compound & space group & observed & method & bulk modulus B [GPa] \\
\hline
Cu$_2$Mg$_5$As$_4$ & P-4m2 & - & DFT-r2SCAN & 71 \\
In$_6$Rb$_2$Cs & I4/mmm & - & DFT-r2SCAN & 15 \\
AlCuS$_2$ & P-42m & AlCuS2 (chalcopyrite, I-42d): bulk modulus = 99 GPa & DFT-r2SCAN & 36 \\
Mo$_3$YLiO$_8$ & P3m1 & - & r2SCAN+rVV10 & 188 \\
PtRhMn$_2$ & Pmmm & - & DFT-r2SCAN & 168 \\
Ni$_2$Mg$_5$NaO$_8$ & Immm & - & r2SCAN+U & 165 \\
TiFe$_3$O$_5$F$_3$ & Pm & - & r2SCAN+U & 164 \\
luzonite-type In$_{0.25}$Ga$_{0.75}$As & - & - & r2SCAN+rVV10 & 70 \\
NiAs-type SnIr & P6$_3$/mmc & - & DFT-r2SCAN & 173 \\
Al$_6$CuPd$_3$Fe$_2$ & P-3m1 & - & DFT-r2SCAN & 149 \\
MoFeY$_2$O$_6$ & P2$_1$/c & - & r2SCAN+U & 190 \\
FeHfP & Pnma & - & DFT-PBEsol & 231 \\
Mn9Fe & C2/m & - & DFT-r2SCAN & 78 \\
AlCr$_2$Ti$_2$C$_3$ MAX phase & - & - & DFT-r2SCAN & 183 \\
KBaMnFeVO$_9$P & C2/m & - & r2SCAN+U & 52 \\
BaAgBi & P63/mmc & - & r2SCAN+rVV10 & 41 \\